crystal  case  functional  remark  transition level above valence band of monoclinic HfO2 (+1/-1) [eV]  transition level below conduction band of monoclinic HfO2 (+1/-1) [eV]  transition level above valence band of amorphous SiO2 (+1/-1) [eV]  transition level below conduction band of amorphous SiO2 (+1/-1) [eV]
hydrogen interstitial near the interface between monoclinic HfO₂(001) and amorphous SiO₂  0.2 Å into the amorphous SiO2 from interface 2, bonded to 1 O at charge +2, bonded to 1 Hf + 1 Si at charge -1  HSE06  one site in one model; this method missed its lab check  4.19  1.49  4.80  2.67